Simulation summary

compound & case & functional & remark & O 1s binding energy shift without final-state effects, relative to the O average in the defect-free film [eV] & ΔEB(O 1s, initial state) with respect to the same site in the defect-free cell [eV] \\
\hline
a-InGaZnO4 (cooling rate 270 K/ps) & O atom (bonded to 1 In, 2 Ga and 1 Zn; 2.83 Å from the defect) at an O vacancy holding one H (charge -1; as H on metal; the missing O was bonded to 2 In, 1 Ga and 1 Zn; nearest metals In at 1.9 Å, Ga at 1.9 Å, Zn at 2.0 Å, In at 2.7 Å and Ga at 3.6 Å) & DFT (r2SCAN) & not checked against measurements; a learned potential made the glass; it may ionize in a larger cell; metals trap two of the electrons, and in HSE06 such forms are almost never as stable as charge +1; without the cell's charged background, about 0.2 eV higher per unit of positive charge; with the core hole its sign may differ & 0.61 & 0.01 \\
amorphous In-Ga-Zn-O (In:Ga:Zn = 1:1:4) & O atom (bonded to 1 Ga and 3 Zn; 2.59 Å from the defect) at interstitial H (charge +1; as a hydroxyl; nearest metals Zn at 2.3 Å, Zn at 2.4 Å, Zn at 2.4 Å, Zn at 2.6 Å and Zn at 2.7 Å) & DFT (r2SCAN) & not checked against measurements; a learned potential made the glass; includes a lasting rearrangement of the glass; without the cell's charged background, about 0.2 eV higher per unit of positive charge; with the core hole its sign may differ & -0.11 & -0.18 \\
amorphous In-Ga-Zn-O (In:Ga:Zn = 1:3:2) & O atom (bonded to 1 In and 2 Ga; 2.98 Å from the defect) at an O vacancy holding one H (charge -1; as H on metal; the missing O was bonded to 1 Ga and 3 Zn; nearest metals Ga at 1.6 Å, Zn at 1.6 Å, Ga at 2.0 Å, Ga at 3.2 Å and Ga at 3.3 Å) & DFT (r2SCAN) & not checked against measurements; a learned potential made the glass; it may ionize in a larger cell; metals trap two of the electrons, and in HSE06 such forms are almost never as stable as charge +1; without the cell's charged background, about 0.2 eV higher per unit of positive charge; with the core hole its sign may differ & 0.12 & 0.11 \\
gallium zinc oxide (amorphous, 5 Ga per 1 Zn) & O atom (bonded to 2 Ga and 1 Zn; 2.91 Å from the defect) at an O vacancy holding one H (charge -1; as H on metal; the missing O was bonded to 2 Ga and 2 Zn; nearest metals Ga at 1.4 Å, Ga at 1.7 Å, Ga at 2.1 Å, Ga at 3.0 Å and Ga at 3.6 Å) & DFT (r2SCAN) & not checked against measurements; a learned potential made the glass; metals trap two of the electrons, and in HSE06 such forms are almost never as stable as charge +1; without the cell's charged background, about 0.2 eV higher per unit of positive charge; with the core hole its sign may differ & 0.08 & -0.10 \\
indium gallium oxide (amorphous, 3 In per 1 Ga) & O atom (bonded to 3 In; 2.96 Å from the defect) at an O vacancy holding one H (charge -1; as H on metal; the missing O was bonded to 3 In and 1 Ga; nearest metals Ga at 1.3 Å, In at 1.7 Å, In at 2.6 Å, In at 2.6 Å and In at 3.7 Å) & DFT (r2SCAN) & not checked against measurements; a learned potential made the glass; metals trap two of the electrons, and in HSE06 such forms are almost never as stable as charge +1; without the cell's charged background, about 0.2 eV higher per unit of positive charge; with the core hole its sign may differ & -0.01 & -0.08 \\
amorphous In-Ga-Zn-O (In:Ga:Zn = 10:1:1) & O atom (bonded to 2 In and 1 Zn; 2.87 Å from the defect) at an O vacancy (charge 0; the missing O was bonded to 3 In; nearest metals In at 2.0 Å, In at 2.1 Å, In at 2.3 Å, In at 2.9 Å and Zn at 3.2 Å) & DFT (r2SCAN) & not checked against measurements; a learned potential made the glass; it may ionize in a larger cell; with the core hole its sign may differ & -0.16 & 0.16 \\
amorphous In-Ga-Zn-O (In:Ga:Zn = 3:2:1) & O atom (bonded to 3 In and 1 Ga; 3.29 Å from the defect) at interstitial H (charge -1; as H on metal; nearest metals In at 1.9 Å, In at 1.9 Å, Zn at 2.7 Å, In at 3.2 Å and In at 3.3 Å) & DFT (r2SCAN) & not checked against measurements; a learned potential made the glass; usually not the lowest form at this charge; without the cell's charged background, about 0.2 eV higher per unit of positive charge; with the core hole its sign may differ & 0.09 & 0.01 \\
indium zinc oxide (amorphous, 1 In per 1 Zn) & O atom (bonded to 1 In and 3 Zn; 3.23 Å from the defect) at an O vacancy (charge +2; the missing O was bonded to 1 In and 3 Zn; nearest metals Zn at 2.3 Å, Zn at 2.3 Å, Zn at 2.5 Å, In at 2.5 Å and Zn at 3.0 Å) & DFT (r2SCAN) & not checked against measurements; a learned potential made the glass; without the cell's charged background, about 0.2 eV higher per unit of positive charge; with the core hole its sign may differ & 0.01 & 0.16 \\